Calculations on nitrogen in an interstitial position in 3C-silicon carbide in F4̄3m (overall spin moment 1 μB when the defect charge is +2, 0 μB when it is +1) with HISS (remark: the spin is unsure; such values missed their lab check) yield a vertical photoluminescence energy for electron capture at charge +2 of 1.57 eV, an E_opt (vertical), electron photoionization to the conduction band from charge +1 of 2.75 eV and a Franck-Condon photoionization energy for hole release from charge +2 of 1.19 eV.

Calculations on a Zn atom (with a share of the trapped electrons; neighbours O at 1.96 and 2.01 Å; nearest metal Zn at 2.45 Å; 1.54 Å from the defect) at an O vacancy with one H 3.9 Å away (charge -1; as H on metal; the missing O was bonded to 1 Ga and 3 Zn; the metals nearest to the vacant site are Zn at 1.5 Å, Zn at 1.6 Å, Zn at 1.8 Å, Zn at 2.0 Å and Zn at 3.3 Å) in amorphous oxide of Ga and Zn in the atomic ratio 1:2 with LAK ΔSCF on r2SCAN geometries (remark: not checked against measurements; a learned potential made the glass; metals trap two of the electrons, and in HSE06 such forms are almost never as stable as charge +1; without the cell's charged background, about 0.2 eV higher per unit of positive charge) yield a core-electron binding energy shift ΔCEBE of Zn 2p from the Zn mean in the defect-free film of 0.52 eV.

With r2SCAN ΔSCF on r2SCAN+rVV10 geometries, we obtain for a surface Hf atom (bonded to 5 O, and to Cl of the adsorbate; 0.8 Å below the adsorbate-free surface's top heavy atom; one of 2 alike) beside reacted SiCl4 (split into Cl3Si (on Hf and O) and Cl (on Hf)) on bare monoclinic HfO2(001) (coverage 0.95 per nm²) (remark: its lab check passed, but had no case like this; the surface is metastable, as it has a lower form; includes a rearrangement of the slab; other products may be lower; less sure for a transition metal in a compound) a ΔEB(Hf 4f7/2) relative to the substrate line of -0.17 eV, an initial-state contribution to the Hf 4f7/2 core-level shift relative to the substrate peak of -0.32 eV and a core-hole screening contribution to the Hf 4f7/2 BE shift relative to the substrate signal of 0.15 eV.

With hybrid DFT (HSE06), we obtain for the germanium-copper pair (Ge_Si–Cuᵢ) in silicon-I (charge 0, spin 1/2, about C2v symmetry, nucleus: Cu with 9 Si at 2.42 to 2.76 Å and 1 Ge at 2.79 Å, part of the defect and with the most spin) (remark: not checked against measurements; probably depends on the cell's size) an e²Qq/h for ⁶³Cu of 1.05 MHz.

Calculations on an extra Ge atom in amorphous phosphosilicate with eight Si per P (energetically preferred site of each cell, arithmetic mean over cells) with r2SCAN+rVV10 on r2SCAN geometries (remark: not checked against measurements; the glass is a bond-switching model) yield a (+2/0) level relative to the valence band maximum of 2.33 eV.

With PBEsol on HSE06 geometries, we obtain for an O vacancy (charge +2; 5.6 Å into the amorphous ZrO2 from the interface; nearest its centre are O at 1.7 Å, Zr at 2.5 Å and O at 2.6 Å) in a stack of ZrO₂ on Al₂O₃ (both amorphous) (remark: atoms' shifts narrowly missed their lab check; one small model of the interface; includes a wider rearrangement of the stack) a defect-induced O 1s BE shift in the initial-state approximation (one atom, 1.7 Å from the defect center) of -0.05 eV, a defect-induced Zr 3d BE shift in the initial-state approximation (one atom, 2.5 Å from the defect center) of 0.09 eV, a defect-induced O 1s BE shift in the initial-state approximation (one atom, 2.6 Å from the defect center) of 0.33 eV, an initial-state contribution to the defect-induced Zr 3d binding-energy shift ΔEB, averaged over 2 atoms at a distance of 2.6 Å from the defect center of 0.19 eV, a defect-induced O 1s BE shift without final-state effects (mean of 2 atoms 2.8 Å from the defect center, lower signed value of the 2 site types there) of 0.18 eV and an initial-state O 1s BE shift due to the defect for the atom with the higher of 2 distinct values 2.8 Å from its center of 0.39 eV.

With DFT (r2SCAN), we obtain for nickel substituting for gallium in zinc-blende gallium arsenide (charge-neutral, N↑ − N↓ = 3) a Ni-As bond length (4 nearest As atoms) of 2.35 Å and a force constant k of the Ni–As stretch (4 nearest As atoms) of 5.3 eV/Å².

Calculations on an In atom (neighbours O at 2.04, 2.08, 2.08 and 2.18 Å; H at 2.43 Å; nearest metal In at 2.99 Å; 2.21 Å from the defect) at an O vacancy holding one H (charge 0; as H on metal; the missing O was bonded to 3 In; nearest metals In at 2.1 Å, In at 2.1 Å, In at 2.2 Å, In at 3.1 Å and Zn at 3.5 Å) in amorphous oxide of In and Zn in the atomic ratio 5:1 with HSE06 on r2SCAN geometries (remark: a learned potential made the glass; the structure isn't a minimum in HSE06; it may ionize in a larger cell; this form is never the stable one in HSE06) yield a s-orbital spin population in the atom's PAW sphere of 0.027 electrons, a p-orbital spin population in the atom's PAW sphere of 0.026 electrons and an atomic d spin population ρd within the PAW radius of 0.015 electrons.

With optB86b-vdW on r2SCAN geometries, we obtain for vacancy-mediated migration of antimony in Ru₂Al₃ in I4/mmm (on the Al sublattice, in a pair with one Al vacancy) (remark: not checked against measurements; an upper bound; activation energies built on it missed their lab check) a migration barrier within the (001) plane of 1.58 eV, an upper-bound activation energy for migration in three dimensions of 3.78 eV and an E_saddle,max (solute hops) − E_min (solute–vacancy pair) of 1.32 eV.

With ωB97X-D3(BJ), we obtain for the product complex of the gas-phase ligand exchange ZrCl4 + Ga(CH3)3 → Zr(CH3)Cl3 + Ga(CH3)2Cl (singlet) a Ga–Cl distance (bond formed in the reaction) of 2.36 Å and a Mayer bond order of the new Ga–Cl bond made by the reaction of 0.51.

Calculations on polar o-phase (Pca21) Hf₀.₅Zr₀.₅O₂(001) with RuAl(110) top and bottom contacts shorted together (8 cation layers, ordered alloy, CsCl-structure RuAl lattice-matched to the film, abrupt monodomain, P measured from cubic fluorite, top interface with an extra 1/2 N per outermost cation, polarization directed toward the top interface) with PBEsol with a finer k-mesh on r2SCAN+rVV10 geometries (remark: the same calculation in HSE06 missed its lab check) yield an electron Schottky barrier height with polarization pointing away from the interface of 1.37 eV, an electron barrier height for polarization directed toward the interface of 1.19 eV, a hole barrier height for polarization directed away from the interface of 2.68 eV and a Φp (P pointing toward the interface) of 2.86 eV.

With rev-vdW-DF2, we obtain for an adlayer of HfCp on Si-terminated HfSi(210) (axes b < c < a) (surface cell area 2.14 nm²) (remark: not checked against measurements) a ΔEf per adsorbate at 0.5 nm^-2 vs. Hf(s), CH₄(g), H₂(g), mean of 4.37 eV, a ΔEf per adsorbate at 3.3 nm^-2 vs. Hf(s), CH₄(g), H₂(g), mean of 4.23 eV, a ΔEf per adsorbate at 3.7 nm^-2 vs. Hf(s), CH₄(g), H₂(g), mean of 4.21 eV, a ΔEf per adsorbate at 4.2 nm^-2 vs. Hf(s), CH₄(g), H₂(g), mean of 4.43 eV and a ΔEf per adsorbate at 4.7 nm^-2 vs. Hf(s), CH₄(g), H₂(g), mean of 4.61 eV.

With hybrid DFT (HSE06), we obtain for Cl occupying the oxygen site in underdense a-InGaZnO₄ (ρ = 5.24 g cm⁻³) (O site originally coordinated by two Ga at 1.82 and 1.89 Å and one Zn at 2.03 Å) (remark: a learned potential made the glass; not checked against measurements; one site in one model) a Fermi level, counted upwards from the conduction band minimum, at which the ion takes two electrons and parts into a neutral O vacancy and a distant ion (charge +1) of 0.63 eV.

Calculations on the etch step (*O)Si(OH)3 + H2O(g) + H2O(g) → *OH + H2O(g) + Si(OH)4(g) (H2O breaking the last Si-O back bond, with a second H2O as the proton's relay; once the site has reacted with 2 H2O) on amorphous Si2N2O with 1.7 NH2, 3.4 OH and 3.4 NH per nm² (at the Si that starts bonded to O at 1.62, O at 1.62, O at 1.63 and O at 1.63 Å, whose 1.62 Å bond breaks, 1.18 nm² cell) with transition-state theory on RPBE//r2SCAN+rVV10 (remark: r2SCAN+rVV10 missed its lab check on barriers; a higher saddle may lie on the way; its edge-sharing tetrahedra may be unusually reactive; one patch of a glass that a learned potential made; one site of one small amorphous model; the surface is metastable, as it has a lower form) yield a log10 of the rate constant in s⁻¹ for passage from the adsorbed state through the TS at 25 °C of -10.7, a log10 of the rate constant in s⁻¹ for passage from the adsorbed state through the TS at 250 °C of -1.7 and a log10 of the rate constant in s⁻¹ for passage from the adsorbed state through the TS at 600 °C of 3.1.

With HSE06-D3(BJ)//r2SCAN+rVV10, we obtain for the etch step (*Ge)(*GeH)Ge(OH)2 + H2O(g) → (*Ge)Ge(OH)3 + *GeH2 (H2O breaking the Ge-Ge chain bond; once the site has reacted with 1 H2O) on H-terminated Ge(110) (one H per surface Ge atom) (1.36 nm² surface cell) (remark: r2SCAN+rVV10 missed its lab check on barriers) an intrinsic activation barrier (referenced to the adsorbed reactants) of 1.85 eV, a ΔE‡ measured from the separated reactants of 1.39 eV and an Ea (reverse) of 0.81 eV.

With harmonic transition-state theory on optB88-vdW//rev-vdW-DF2, we obtain for the reaction Ir(CH2CHCH2)3* + H* → Ir(CH2CHCH2)2* + CH3CHCH2* on Ir(211) precovered with 5.5 H per nm² (1.82 nm² cell) (remark: the same calculation in rev-vdW-DF2 missed its lab check on clean surfaces' barriers; only an estimate, as no saddle converged; may be too fast, as any rise to the separated fragments isn't counted) a log10(kf/s⁻¹) at 200 °C, per site at unit coverages of 0.9, a log10(kf/s⁻¹) at 300 °C, per site at unit coverages of 3.0 and a log10(kf/s⁻¹) at 400 °C, per site at unit coverages of 4.4.

With PBEsol ΔSCF on r2SCAN geometries, we obtain for the beryllium-vacancy pair (Be_B–Vac_N) in h-boron nitride (at the measured lattice, charge 0, atom: Be with 2 N at 1.56 Å, part of the defect) (remark: such values missed their lab check, which had only other elements) a Be 1s BE shift referenced to the beryllium-on-boron defect with charge -1 of 2.74 eV.

Calculations on the 60 Ga atoms in amorphous oxide of Ga and Zn in the atomic ratio 5:1 (quenched structure 7, no defects) with r2SCAN with semicore states (remark: such values missed their lab check; a learned potential made the glass) yield an avg. ⁷¹Ga QCC magnitude (C_Q, all sites) of 18.3 MHz, a mean gallium-71 quadrupolar coupling magnitude C_Q for the 41 atoms with 4 oxygen nearest neighbours of 17.7 MHz, a mean gallium-71 quadrupolar coupling magnitude C_Q for the 16 atoms with 5 oxygen nearest neighbours of 18.9 MHz and a mean gallium-71 quadrupolar coupling magnitude C_Q for the 3 atoms with 6 oxygen nearest neighbours of 23.0 MHz.

Calculations on the reaction Ru(C2H5)Cp(CO)2* → Ru(C2H5)(CO)2* + (Cp)* on Ru(0001) precovered with 10.1 H per nm² (surface cell area 1.59 nm²) with harmonic transition-state theory on r2SCAN+rVV10//rev-vdW-DF2 (remark: the same calculation in rev-vdW-DF2 missed its lab check on clean surfaces' barriers; the barrier may be too high, as the path starts above the reactants' lowest state; the search may have missed a lower arrangement of the layer; DFT didn't follow the whole path; may be too fast, as any rise to the separated fragments isn't counted) yield a log10 kf(200 °C) in s⁻¹ of -2.2, a log10 kf(300 °C) in s⁻¹ of 0.4, a log10 kf(400 °C) in s⁻¹ of 2.2 and a log10 γ (reaction probability per gas-phase collision with the surface, no blocking by the layer, 300 °C) of 0.0.

With r2SCAN+rVV10//rev-vdW-DF2, we obtain for CHOH adsorbed on the Mo(321) surface precovered with 3.0 × 10^14 (CH₃)₃CN/cm² (surface cell area 1.67 nm²) (remark: the same calculation in rev-vdW-DF2 missed its lab check on clean surfaces; the layer rearranges into a lower form than its reference; the search may have missed a lower arrangement of the layer; the clean surface's cell may differ in width) a change in adsorbate binding energy from the clean surface (positive = weakened, negative = strengthened) of 0.18 eV.

With HSE06-D3(BJ) on r2SCAN+rVV10 geometries, we obtain for a bilayer of ZrSSe (Se-Zr-S from the bottom) on HfSe2 in AbC BaC stacking (sites lettered from the bottom, anions in capitals, strained to a common lattice) (remark: not checked against measurements; sensitive to the layer spacing, which this method didn't relax) an energy difference relative to the AbC AcB stacking configuration of -1.26 meV per unit cell.

With DFT (PBEsol), we obtain for the band of the O-H stretch of OH bonded to Hf and Si (one mode per cell) at the reacting site after the step O-H* + Hf(OiPr)4 → O-Hf(OiPr)3* + iPrOH on α-cristobalite SiO₂(101) surface with 4.9 single silanol groups per nm² (cell area 1.6 nm²) (remark: not checked against measurements; another conformer than in r2SCAN+rVV10; the product may have lower forms) an out-of-plane IR intensity per cell of 68 km/mol.

Calculations on the reaction TiCpCl3(g) + 7/2 SiH3N(CH3)2(g) → TiSi2(s) + CpH(g) + 7/2 CH3NCH2(g) + 3/2 SiCl2(g) + 13/2 H2(g) with rev-vdW-DF2 (remark: this method missed its lab check, putting depositions too far uphill) yield an electronic energy of reaction of 7.68 eV, a reaction free energy at 200 °C with each gas at 1 bar of 1.91 eV, a reaction free energy at 300 °C with each gas at 1 bar of 0.89 eV and a reaction free energy at 400 °C with each gas at 1 bar of -0.13 eV.

With optB86b-vdW, we obtain for top-layer SnSSe (S-Sn-Se from the bottom) over bottom-layer GaSe, AbbA CbA stacking (anion positions in capital letters, lowest plane first, strained to remove the lattice mismatch) (remark: not checked against measurements) an E_VBM − E_vac (top side) of -5.689 eV and a conduction band edge Ec relative to the vacuum level on the upper side of -5.261 eV.

With RPBE, we obtain for vacancy-trapped boron in iron (Fe) in Im3̄m (spin-polarized, FM order) (remark: not checked against measurements) a log10 of the vacancy concentration per host atom required to trap 50% of the B at 100 °C of -29.5, a log10 of the vacancy concentration per host atom required to trap 50% of the B at 400 °C of -16.8 and a log10 of the vacancy concentration per host atom required to trap 50% of the B at 800 °C of -11.0.

With r2SCAN-D4//ωB97X-D3(BJ), we obtain for gaseous CoCp(NCMe) (name: (acetonitrile)(cyclopentadienyl)cobalt) (remark: not checked against measurements; a ground state's spin is unsure; the ion may have a lower form) an adiabatic electron affinity EA_ad of 1.05 eV.

Calculations on an O atom (bonded to 1 In and 2 Ga; 2.87 Å from the defect) at an O vacancy holding one H (charge +1; as H on metal; the missing O was bonded to 1 In, 2 Ga and 1 Zn; nearest metals Ga at 1.8 Å, Zn at 2.1 Å, Ga at 2.3 Å, In at 2.4 Å and Ga at 3.5 Å) in amorphous multicomponent oxide with In, Ga and Zn cations in a mole ratio of 1:4:1 with DFT (r2SCAN) (remark: not checked against measurements; a learned potential made the glass; without the cell's charged background, about 0.2 eV higher per unit of positive charge; with the core hole its sign may differ) yield an O 1s BE shift (initial state only) vs. mean O BE of the defect-free film of 0.23 eV and a defect-induced initial-state shift in the O 1s binding energy of the same atom of 0.19 eV.

With DFT (PBEsol), we obtain for In replacing Al at the Σ5 (310) symmetric tilt boundary about [001] in the θ phase CuAl₂ (area per solute atom of 0.91 nm²) (remark: not checked against measurements) a Rice-Wang embrittlement energy per solute atom, signed negative for embrittlers and positive for cohesion enhancers, solute at its lowest-energy site on either fracture surface of -0.58 eV.

With DFT (r2SCAN), we obtain for an O atom (neighbours Ga at 1.89 Å (which has 5 O), Zn at 1.91 Å (4 O), Ga at 1.92 Å (5 O); 3.2 Å from the defect) at interstitial H (charge -1; as H on metal; nearest metals Ga at 1.6 Å, Zn at 1.8 Å, Ga at 3.0 Å, Ga at 3.1 Å and Ga at 3.2 Å) in amorphous oxide of Ga and Zn in the atomic ratio 2:1 (remark: not checked against measurements; a learned potential made the glass; usually not the lowest form at this charge; includes a lasting rearrangement of the glass; without the cell's charged background, about 0.2 eV higher per unit of positive charge; with the core hole its sign may differ) an O 1s BE shift (initial state only) vs. mean O BE of the defect-free film of -0.54 eV and a defect-induced initial-state shift in the O 1s binding energy of the same atom of -0.79 eV.

Calculations on the gas-phase dissociative electron attachment e⁻ + ScCp2(SH) → ScCp2 + SH⁻ with ωB97M-V//ωB97X-D3(BJ) (remark: not checked against measurements) yield a thermodynamic threshold energy at 0 K of 1.52 eV.

Calculations on the magnesium-nitrogen pair (Mg_Zr–N_O) in baddeleyite (zirconia) (ground-state structure at each charge state q) with DD-r2SCAN (remark: not checked against measurements) yield a relaxation volume at charge +1, Fermi level at the top of the valence band of 2.5 Å3, a V_rel (q = +1, EF = CBM) of 2.8 Å3, a formation energy shift per percent of tensile biaxial (001) strain, q = +1, at EF = EV of -105 meV/% and a slope of defect formation energy vs. tensile strain, uniaxial stress along [100], charge +1, Fermi level at the valence band edge of -74 meV/%.

Calculations on the gas-phase protolysis TaH2(CH3)Cl2 + H2 → TaH3Cl2 + CH4 with ωB97M-V//ωB97X-D3(BJ) (remark: this method missed its lab check on transition metals' reaction enthalpies) yield a ΔH of reaction at 298 K of -21.5 kJ/mol, a ΔG_rxn (100 °C, 1 bar) of -28.8 kJ/mol, a ΔG_rxn (200 °C, 1 bar) of -30.7 kJ/mol, a ΔG_rxn (300 °C, 1 bar) of -32.4 kJ/mol and a ΔG_rxn (400 °C, 1 bar) of -33.8 kJ/mol.